{"formula": "reaction Al(EtCp)I2* → Al(EtCp)I* + I* on Al/Ir-terminated IrAl(110)", "xc": "rev-vdW-DF2", "remark": "DFT didn't follow the whole path", "TS Al···I distance (bond cleavage) [Å]": 2.87, "modulus of the imaginary harmonic frequency of the transition structure on a rigid slab [cm^-1]": 16, "net charge on the adsorbate at the saddle point (Bader partitioning) [e]": -0.06, "ZPE difference between transition state and initial state [eV]": -0.01}